formula, symmetry, case, method, remark, result
Co6Al5Ga3, Pm, Pm order with 42% unlike pairs, r2SCAN+rVV10, doubtful: it includes the strain energy of another functional's geometry, energy relative to the Pm order with 75% unlike pairs 3.470 meV/atom
palmierite-type strontium orthovanadate, -, +0.75% uniaxial strain along [1-100], MACE-MPA-0 (machine-learned potential), -, "energy relative to the unstrained cell 0.178 meV/atom; uniaxial stress, positive in tension 0.520 GPa"
In2AlBP4, Amm2, -, HSE06 hybrid DFT, -, onset of strong absorption (10 per μm) 2.705 eV; reflectance at 589 nm 29.72 %; refractive index at 589 nm 3.380; extinction coefficient at 589 nm 0.225; refractive index at 193 nm 1.985; extinction coefficient at 193 nm 3.005
Ti2TaAl3, Cmmm, -2.4% uniaxial strain along [100], PET-MAD-S 1.6 (machine-learned potential), -, volume 16.2 Å³ per atom
AlGaS2Te, Imm2, -, r2SCAN0, doubtful: it includes the strain energy of another functional's geometry, energy relative to the Pmm2 order -0.040 meV/atom
SrAuIn, Pnma, +2.25% biaxial strain in the (001) plane, r2SCAN meta-GGA, -, longest distance from Sr to its first shell of neighbours 4.078 Å; strain normal to the (001) plane -2.871 %
TiBi2, Pnma, -, PET-OMat-S (machine-learned potential), -, volume 25.4 Å³ per atom
CrMn2Co, Fm-3m, +0.8% biaxial strain in the (110) plane, GGA-PBEsol, doubtful, volume 11.3 Å³ per atom
Ga2SeS, Cm, -1% uniaxial strain along [100], PET-OMat-S+D3(BJ) (machine-learned potential), doubtful: it relaxed to a cell whose proportions differ from the given one's by over 8%, "energy relative to the unstrained cell 0.440 meV/atom; uniaxial stress, positive in tension -0.609 GPa"
PbZn4Se5, I-4m2, -, MS2, doubtful: it includes the strain energy of another functional's geometry, formation energy -0.53 eV per atom
Ti2Ni, I4/mcm, -, MS-B86bl, -, density of states within about 0.2 eV of the Fermi level 1.463 states/eV per atom
moganite (silica), C2/c, +1.5% uniaxial strain along [100], non-SCC DFTB (tight binding), -, "energy relative to the unstrained cell 0.546 meV/atom; uniaxial stress, positive in tension 0.921 GPa"
TiMn2Mg, P4/mmm, -, GGA-PBEsol, doubtful, volume 13.9 Å³ per atom
RuAuF6, R-3, -, MACE-MPA-0 (machine-learned potential), -, lowest optical phonon at the zone centre (negative if imaginary) 64.00 cm⁻¹
Mg2Sn2PAs3, Pm, -, AK13, -, mean electron effective mass 0.14 electron masses
Pb3Zn3SeTe5, P2/m, -, r2SCAN meta-GGA, -, lattice constant a 7.514 Å; lattice constant b 4.337 Å; lattice constant c 10.42 Å; density 7.512 g/cm³; mean distance to the nearest neighbour 2.890 Å; β of the conventional cell 92.25 °